First-principles data

- Ba2SnS3F2 (space group Pnma), positive charge carriers (holes): HSE06 with spin–orbit coupling Seebeck coefficient at 900 K (doping 1e+18 per cm³) 759 μV/K, Seebeck coefficient at 900 K (doping 1e+19 per cm³) 561 μV/K, Seebeck coefficient at 900 K (doping 1e+20 per cm³) 364 μV/K, Seebeck coefficient at 900 K (doping 1e+21 per cm³) 177 μV/K
- wurtzite-stannite Cu2CdGeS4 (space group Pmn21), Cd on Cu's site, in the growth that favours it most: r2SCAN with HSE06 band edges (remark: further charges may be stable) formation energy with Fermi level at valence band top (charge -1) 3.14 eV
- TiV3N4 (space group Pm-3m), Ti 2p level, reference: titanium, in space group 194: r2SCAN meta-GGA binding energy shift 1.36 eV, screening part of the shift 0.04 eV
- ZrCo on ZnO(0001): r2SCAN meta-GGA interface energy -2.89 J/m²
- La3FeIn3Ge2 (space group P-62m): r2SCAN meta-GGA electrons per atom (filled shells, In 5s) 1.1, band centre from the Fermi level (filled shells, In 5s) -5.66 eV, electrons per atom (filled shells, In 5p) 2.0, band centre from the Fermi level (filled shells, In 5p) -2.69 eV, electrons per atom (filled shells, Ge 4s) 1.3, band centre from the Fermi level (filled shells, Ge 4s) -8.30 eV
- Ag2Au2In (space group C2/c): r2SCAN meta-GGA field gradient Vzz (Au) -4.97 ×10²¹ V/m², field gradient's asymmetry (Au) 0.95, quadrupole coupling size (Au) 65.8 MHz, highest NQR line (Au) 37.5 MHz
- Al2Se5 (space group C2/m): HSE06 with spin–orbit coupling undoped Seebeck coefficient with scattering by density of states (900 K) -936 μV/K
- MnAuInTe3 (space group Cmcm): r2SCAN+rVV10 field gradient Vzz (Au) -25.9 ×10²¹ V/m², field gradient's asymmetry (Au) 0.16
- Fe4Pt5 (space group I4/mmm): r2SCAN with spin–orbit coupling orbital moments (spins along c, Fe) 0.074 μB, orbital moments (spins along a, Fe) 0.075 μB
- SnAs4Te7 (space group P-3m1), conduction-band electrons: HSE06 with spin–orbit coupling highest power factor over relaxation time (with a coefficient of at least 100 microvolt per K, 300 K) 1.9 ×10¹⁰ W/(m K² s)
- VFeCoNi (space group Pmmm): r2SCAN with spin–orbit coupling magnetic anisotropy constant 0.27 MJ/m³, magnetic anisotropy energy 0.026 meV per magnetic atom, magnetic anisotropy field 1.4 T, magnetic hardness parameter 1.22, bound on the energy product 46 kJ/m³
- YFe10Si2 (space group Immm): r2SCAN with spin–orbit coupling orbital moments (spins along c, Y) -0.009 μB, orbital moments (spins along c, Si) -0.002 μB, orbital moments (spins along a, Y) -0.011 μB, orbital moments (spins along a, Si) -0.003 μB
- Ca6AuSb2 (space group P-62m): r2SCAN+rVV10 field gradient Vzz (Au) 25.4 ×10²¹ V/m², field gradient's asymmetry (Au) 0.00, quadrupole coupling size (Au) 336 MHz, highest NQR line (Au) 168 MHz
- low carnegieite (NaAlSiO4), vanadium replacing aluminum, site 4a at 0.22 0.55 -0.0, in the growth that favours it most: r2SCAN with HSE06 band edges formation energy with Fermi level at valence band top (charge +2) -4.30 eV, formation energy with Fermi level at valence band top (charge +1) -2.56 eV, formation energy with Fermi level at valence band top (charge 0) 0.74 eV, formation energy with Fermi level at valence band top (charge -1) 6.97 eV
- Ba3PdAu (space group C2/m): r2SCAN meta-GGA field gradient Vzz (Au) -6.21 ×10²¹ V/m², field gradient's asymmetry (Au) 0.21
- hexagonal Laves phase ZrV2: r2SCAN meta-GGA Curie temperature 220 K, spin wave stiffness 577 meV Å², exchange stiffness 4.6 pJ/m
- La2Au2Ga3 (space group C2/m): r2SCAN meta-GGA field gradient Vzz (Au) 9.93 ×10²¹ V/m², field gradient's asymmetry (Au) 0.60
- CoPd2Te4 (space group C2/m): r2SCAN meta-GGA elastic constant (C25) 5.1 GPa, elastic constant (C35) 1.8 GPa
- Cu2ZnOsO6 (space group C2/c), Mössbauer signal from 189Os nuclei: r2SCAN meta-GGA quadrupole coupling (Os) -14.94 mm/s, field gradient Vzz (Os) -21.0 ×10²¹ V/m², field gradient's asymmetry (Os) 0.09
- CsIrP4O12 (space group P21), 193Ir Mössbauer spectrum: r2SCAN meta-GGA quadrupole splitting (Ir) -0.62 mm/s, field gradient Vzz (Ir) -4.03 ×10²¹ V/m², field gradient's asymmetry (Ir) 0.17
- Ba6IrAu3 (space group P2_1/c), Mössbauer signal from 193Ir nuclei: r2SCAN meta-GGA quadrupole splitting (Ir) -0.54 mm/s, field gradient Vzz (Ir) -3.44 ×10²¹ V/m², field gradient's asymmetry (Ir) 0.39
- CrCo2Pd6 (space group Fmmm): r2SCAN with spin–orbit coupling magnetic anisotropy constant 0.86 MJ/m³, magnetic anisotropy energy 0.23 meV per magnetic atom
- CoAgAl2 (space group P4/mmm): r2SCAN with spin–orbit coupling magnetic anisotropy constant -0.046 MJ/m³, magnetic anisotropy energy -0.016 meV per magnetic atom
- VCrIr2 (space group P4/mmm): r2SCAN meta-GGA field gradient Vzz (Ir) 11.3 ×10²¹ V/m², field gradient's asymmetry (Ir) 0.12, quadrupole coupling size (Ir) 223 MHz, highest NQR line (Ir) 112 MHz
- Al0.7Ta0.3O1.8 deposited on GaN: r2SCAN meta-GGA (remark: a learned potential made the glass) insulator density 4.653 g/cm³, insulator's optical permittivity 3.093
- CsTl2WBr8 (space group P2/m): r2SCAN meta-GGA Curie Weiss temperature 1.6 K
- YFeIrO6 (space group P-31c): r2SCAN meta-GGA Curie temperature 191 K, mean field temperature 301 K, Curie Weiss temperature -382 K, magnon bandwidth 49 meV, spin wave stiffness 243 meV Å², exchange stiffness 1.9 pJ/m
- MgS (space group R3m), holes: HSE06 with spin–orbit coupling highest power factor over relaxation time (with a coefficient of at least 100 microvolt per K, 300 K) 7.8 ×10¹⁰ W/(m K² s)
- melt-quenched amorphous InGaZnO4, Mo_In, mean over sites: HSE06 hybrid DFT (remark: this method missed its lab check; a learned potential made the glass; only 2 of 6 sites gave a value) vertical level above valence band (charge +3 to +2) 2.38 eV, vertical level below conduction band (charge +3 to +2) 0.22 eV
- La12Co6Si (space group Im-3): r2SCAN with spin–orbit coupling orbital moments (spins along b, La) -0.005 μB
- Rh4AuZnGa2 (space group P4/mmm), Mössbauer signal from 197Au nuclei: r2SCAN meta-GGA quadrupole splitting (Au) -0.15 mm/s, field gradient Vzz (Au) -1.45 ×10²¹ V/m², field gradient's asymmetry (Au) 0.00
- Na2ZnSiO4 (space group Pc): r2SCAN meta-GGA (remark: signs depend on the cell's orientation) second-harmonic coefficient (d32) 0.25 pm/V, second-harmonic coefficient (d31) -0.23 pm/V, second-harmonic coefficient (d11) 0.16 pm/V, second-harmonic coefficient (d12) 0.09 pm/V, second-harmonic coefficient (d33) 0.07 pm/V, second-harmonic coefficient (d13) 0.01 pm/V